DFT results

crystal  space group  system  functional  remark  result
4H-SiC  -  O substituting for C paired with a C antisite on the Si site, 4H polytype, charge +1, spin 1/2, on the hexagonal site of C and the quasi-cubic site of Si, about Cs symmetry  r2SCAN on HSE06 geometries  -  total carbon spin population 0.73 electrons; total oxygen spin population 0.02 electrons; total silicon spin population 0.26 electrons
C  Fd-3m  Li on C's site, charge +1, spin 1, about C3v symmetry  PBEsol on HSE06 geometries  may be spin-contaminated  total carbon spin population 1.82 electrons; total lithium spin population 0.18 electrons
monoclinic HfO2  -  Ta substituting for Hf paired with C substituting for O, charge +2, spin 1/2, on the O site with 3 Hf at a mean 2.08 Å, about C1 symmetry  DD-PBE0 on HSE06 geometries  -  total carbon spin population 0.68 electrons; total hafnium spin population 0.03 electrons; total oxygen spin population 0.24 electrons; total tantalum spin population 0.05 electrons
monoclinic ZrO2  P21/c, #14  Sc substituting for Zr paired with C substituting for O, charge 0, spin 1/2, on the O site with 3 Zr at a mean 2.09 Å, about C1 symmetry  r2SCAN on HSE06 geometries  this charge is never the stable one  total carbon spin population 0.63 electrons; total oxygen spin population 0.23 electrons; total scandium spin population 0.04 electrons; total zirconium spin population 0.09 electrons
quartz (SiO2)  P3221, #154  Zr substituting for Si paired with C substituting for O, charge +1, spin 1/2, about C1 symmetry  hybrid DFT (HSE06)  a lower, rearranged state exists  total carbon spin population 0.63 electrons; total oxygen spin population 0.25 electrons; total silicon spin population 0.05 electrons; total zirconium spin population 0.07 electrons